DFT results

According to HSE, Pb on Hf's site in monoclinic HfO2 (P21/c) (charge +1, spin 1/2, about C1 symmetry, nucleus: O with 3 Hf at 2.05 to 2.13 Å, 2.66 Å from the atom with the most spin) has a ¹⁷O isotropic hyperfine coupling constant of -3.86 MHz, an A_dip(¹⁷O) (A∥ = A_iso + 2A_dip) of -6.37 MHz, a spin density integrated over the atom's Voronoi cell of 0.035 electrons, an integrated s spin density inside the atomic PAW sphere of 0.001 electrons and a p contribution to the site's PAW-sphere spin magnetisation of 0.032 electrons. According to LAK on r²SCAN geometries, the O atom (of those within 4 Å) whose 1s level changes most at an O vacancy holding one H (charge -1; with two electrons trapped on metals) in non-crystalline InGaZnO4 formed by cooling at 3 kelvin per picosecond (remark: such values missed their lab check; a learned potential made the glass; some sites may ionize in a larger cell; some sites include a lasting rearrangement of the glass; most sites are probably less stable than at charge +1) has a ¹⁷O C_Q magnitude (mean of the 4 sites with 1 In and 2 Ga neighbors) of 3.53 MHz and a mean absolute value of C_Q(O-17) over the 6 sites bonded to 1 In, 1 Ga plus 1 Zn of 4.24 MHz. At the r²SCAN+rVV10 on rev-vdW-DF2 geometries level, an ordered monolayer of the carboxylic acid C8H8O2 (R-COOH → RCOO* + ½ H2, R = benzyl) on clean rhodium (111) surface (remark: this kind of calculation missed its lab check) shows an optimal packing density among 3.22, 4.02 and 4.6 (lowest energy per molecule) of 4.02 molecules/nm². At the r²SCAN-D4//ωB97X-D3(BJ) level, the gas-phase ion-pair formation e⁻ + TeCl(OSiMe3) → Te(OSiMe3)⁺ + Cl⁻ + e⁻ (remark: not checked against measurements) shows a thermochemical threshold at 0 K of 6.93 eV.